Computed values

Calculations on the Al-O pair (Al on Ru's site and interstitial O) in ruthenium in P6_3/mmc (96-site cell, 1.75 Å separation, no common host neighbours, O with 3 Ru neighbours) with RPBE on rescaled r2SCAN geometries (remark: not checked against measurements) yield a binding energy Eb (positive values indicate an attractive interaction) of 0.815 eV.
Calculations on the Co-Co pair (Co on Cu's site) in copper in Fm-3m (supercell of 108 sites, pair 2.52 Å apart on sites 2.53 Å apart with 4 host neighbours in common, moments aligned parallel) with PBEsol on rescaled r2SCAN geometries (remark: the same calculation in r2SCAN missed its lab check on indium's pairs in Cu and Ag) yield a binding energy Eb (positive values indicate an attractive interaction) of 0.179 eV.
Calculations on the Pt-H pair (Pt on Ni's site and interstitial H) in NiSi in Pnma (MnP type structure, 96-site supercell, 2.18 Å apart, sharing 1 host neighbour, H beside 2 Ni and 2 Si) with DFT (r2SCAN) (remark: not checked against measurements) yield a binding energy Eb (positive values indicate an attractive interaction) of -0.219 eV.
Calculations on 1T-HfSe2 monolayer, free-standing, with one top-side Se point vacancy and one Ca atom with r2SCAN+rVV10 (remark: this method missed its lab check; a site away from the opening is lower) yield a binding energy at the most stable site, relative to the free atom (positive = bound) of 3.26 eV, a lowest-energy-site energy with respect to bulk calcium of -1.03 eV and a ΔE_min (ref. adatom on pristine sheet) of 0.20 eV.